First-principles data

Compound, Symmetry, System, lab value, Functional, Remark, Result
Pt2Co3W3, Pmm2, -, -, PBEsol+DMFT, -, largest screened d-shell local moment in the paramagnetic phase 0.887 Bohr magnetons; largest instantaneous d-shell moment m_inst 1.656 Bohr magnetons; QP mass enhancement 1.991
MgCu2Au, I-4m2, -, -, PET-MAD-S 1.6 (machine-learned potential), -, incompressibility 106 GPa
Mn3GeSn2, P6/mmm, spins alternating (0001) planes, -, r²SCAN, -, atomic volume 18.3 Å³ per atom
AlCuF6, R-3, -, -, optPBE-vdW, -, largest atomic spin magnetic moment 1.116 Bohr magnetons
CdAuF5, P-1, -0.75% biaxial strain in the (001) plane, -, r²SCAN, -, directional harmonic mean hole mass ⟨1/mh*⟩⁻¹ 1.905 m₀; strain energy per atom 0.408 meV atom⁻¹; mean in-plane stress (negative in compression) -0.546 GPa
Ir2NiSe4, C2/m, -0.8% uniaxial strain parallel to [001], -, GGA-PBEsol, -, computed energy gap 0.00 eV
Ba3Te2O9, R-3m, -, -, PET-OMat-S (machine-learned potential), -, Hill-averaged shear modulus GH 46.71 GPa; Young's modulus E in the Hill approximation 117.4 GPa; elastic stiffness coefficient c11 173.9 GPa; elastic stiffness coefficient c12 48.53 GPa; elastic stiffness coefficient c13 42.64 GPa; elastic stiffness coefficient c33 120.7 GPa
Ag2CdGeSe3Te, Cm, "+1% uniaxial strain along [100], other dimensions held", -, GGA-PBEsol, -, strain energy per atom 0.479 meV atom⁻¹; uniaxial stress (tension positive) 0.792 GPa
NbTaK2O6, Cm, +2% uniaxial strain parallel to [001], "KTa0.5Nb0.5O3 (alloy): refractive index 2.275 (film, at 488 nm)", G0W0+BSE, -, Eb (lowest direct exciton) 0.509 eV; refractive index at 589 nm including excitonic effects 2.321
Al2Se3S2, Cm, +1% uniaxial strain parallel to [010], -, HSE, -, length of lattice vector a 10.40 Å; lattice parameter b 6.287 Å; c 7.322 Å; ρ 3.454 g/cc; mean nearest-neighbour (NN) spacing 2.333 Å; distance from selenium to the closest atom in its first coordination shell 2.448 Å
Zn6AgHf, P4/mmm, -, -, LDA, -, DOS within ~0.2 eV of EF 0.302 states/eV per atom
La2Cs2TeSe3, P3m1, -, -, HSE, -, computed smallest valence-to-conduction band gap at the same k-point 2.851 eV; directional harmonic mean hole mass ⟨1/mh*⟩⁻¹ 0.685 m₀
RhC6N6H3, P-31m, "biaxial ε∥ = -2.4%, (0001) plane", -, rVV10, doubtful: the result may have an error that comes from the set-up or the analysis, electron effective mass m* 2.07 m₀
CdGeI4, C2/m, -, -, rev-vdW-DF2, -, wavenumber of the lowest-lying optical phonon at the Brillouin zone centre (negative if imaginary) 37.30 cm^-1
Ti2ZrAl4O12, R-3, +3% uniaxial strain parallel to [11-20], -, LAK, -, electron effective mass m* 2.76 m₀
Cr3WTa4N4, Amm2, -, -, HSE, -, DOS within ~0.4 eV of EF 0.240 states/eV per atom